{"compound": "MgNaAgSnS4", "space_group": "I-4, #82", "system": "uniaxial strain ∥ [001]: +1.6%", "method": "PBEsol", "strain energy per atom [meV/atom]": 0.394, "uniaxial stress σ (positive in tension) [GPa]": 0.333}
{"compound": "ordered MgHf0.5Ti0.5N2", "space_group": "P2/m, #10", "system": "+1.5% [001] uniaxial strain, lateral dimensions fixed", "method": "r2SCAN", "strain energy per atom [meV/atom]": 3.371, "uniaxial stress σ (positive in tension) [GPa]": 7.088}
{"compound": "AlB2-type ZrB2", "space_group": "P6/mmm, #191", "system": "shear strain of +3% between the [0001] and [1-100] directions", "method": "PET-MAD-S 1.6 (machine-learned potential)", "strain energy per atom [meV/atom]": 5.997, "shear stress component [GPa]": 6.488}
{"compound": "Na3TeF", "space_group": "Pm-3m, #221", "system": "-0.8% (001) biaxial strain", "method": "mBEEF", "strain energy per atom [meV/atom]": 0.805, "mean in-plane stress σ_∥ (positive = tensile) [GPa]": -0.734}
{"compound": "Be2SeTe", "space_group": "I-42d", "system": "+1.5% biaxial strain in the (100) plane", "method": "vdW-DF-cx", "strain energy per atom [meV/atom]": 3.092, "mean in-plane stress σ_∥ (positive = tensile) [GPa]": 1.655}
{"compound": "W3SiGe5", "space_group": "C2", "system": "+1.8% shear strain between [001] and [010]", "method": "PBEsol", "strain energy per atom [meV/atom]": 1.538, "shear stress component [GPa]": 1.871}
{"compound": "tetragonal PdO", "space_group": "P42/mmc", "system": "+3% uniaxial strain along [001], other dimensions held", "method": "PBEsol", "strain energy per atom [meV/atom]": 11.06, "uniaxial stress σ (positive in tension) [GPa]": 9.593}
{"compound": "InGa2P3", "space_group": "I-4m2", "system": "+2.4% biaxial strain in the (001) plane, other dimensions held", "method": "r2SCAN", "strain energy per atom [meV/atom]": 13.18, "mean in-plane stress σ_∥ (positive = tensile) [GPa]": 3.917}
{"compound": "BSe", "space_group": "R-3m, #166", "system": "+1% (0001) biaxial strain", "method": "r²SCAN+D3(BJ)", "strain energy per atom [meV/atom]": 2.802, "mean in-plane stress σ_∥ (positive = tensile) [GPa]": 2.775}
{"compound": "rock salt BaTe", "space_group": "Fm-3m, #225", "system": "-1.5% (001) biaxial strain", "method": "PBEsol", "strain energy per atom [meV/atom]": 5.860, "mean in-plane stress σ_∥ (positive = tensile) [GPa]": -1.425}
{"compound": "wurtzite CdSe", "space_group": "P6_3mc, #186", "system": "biaxially strained by -1.5% in the (11-20) plane, cell otherwise fixed", "method": "bond-order (force field)", "strain energy per atom [meV/atom]": 5.000, "mean in-plane stress σ_∥ (positive = tensile) [GPa]": -2.086}
{"compound": "MnPt8", "space_group": "I4/mmm", "system": "+4.5% shear strain between [100] and [001]", "method": "HSE06", "remark": "doubtful", "strain energy per atom [meV/atom]": 11.85, "shear stress component [GPa]": 5.546}
{"compound": "NaMnCl3", "space_group": "R-3", "system": "+1.5% biaxial strain in the (11-20) plane", "method": "SevenNet-l3i5 (machine-learned potential)", "strain energy per atom [meV/atom]": 1.408, "mean in-plane stress σ_∥ (positive = tensile) [GPa]": 0.615}
{"compound": "MnCo", "space_group": "Pm-3m, #221", "system": "+2.4% (110) biaxial strain", "method": "HSE06", "remark": "doubtful", "strain energy per atom [meV/atom]": -8.732, "mean in-plane stress σ_∥ (positive = tensile) [GPa]": 1.567}
{"compound": "ordered AlP0.75As0.25", "space_group": "P-4m2, #115", "system": "-1% (001) biaxial strain", "method": "rSCAN", "strain energy per atom [meV/atom]": 1.846, "mean in-plane stress σ_∥ (positive = tensile) [GPa]": -1.394}
{"compound": "ordered Hg0.8Cd0.2Se0.2Te0.8", "space_group": "R3m, #160", "system": "shear strain of +2.4% between the [11-20] and [0001] directions", "method": "PET-OMat-S+D3(BJ) (machine-learned potential)", "strain energy per atom [meV/atom]": 0.621, "shear stress component [GPa]": 0.255}